First-principles data

Calculations on rhombohedral SnPbZrRuO6 (space group R3m, rhombohedral) (superlattice with 1/1 periodicity) with MACE-MPA-0 (machine-learned potential) yield a highest phonon frequency at q = 0 for the cell used in the calculation of 732.1 cm⁻¹.
With PET-OMat-S+D3(BJ) (machine-learned potential), we obtain for trigonal Ba6PNBi2 (space group P-3m1, trigonal) (superlattice with 1/1 periodicity) a highest phonon frequency at q = 0 for the cell used in the calculation of 349.4 cm⁻¹.
Calculations on rhombohedral PdBrCl (space group R3m, rhombohedral) (superlattice with 1/1 periodicity) with vdW-DF-cx yield a highest phonon frequency at q = 0 for the cell used in the calculation of 211.1 cm⁻¹.
Calculations on trigonal ordered Mo0.5W0.5STe (space group P3m1, trigonal) (superlattice with 1/1 periodicity) with PBE+D3(BJ) yield a highest phonon frequency at q = 0 for the cell used in the calculation of 414.0 cm⁻¹.
Calculations on 3R-MoSe2 (space group R3m) with PBE+D3(BJ) yield a highest phonon frequency at q = 0 for the cell used in the calculation of 346.1 cm⁻¹.
With SevenNet-l3i5 (machine-learned potential), we obtain for tetragonal Pd2CoNiSi4 (space group P4mm, tetragonal) (superlattice with 1/1 periodicity) a highest phonon frequency at q = 0 for the cell used in the calculation of 409.2 cm⁻¹.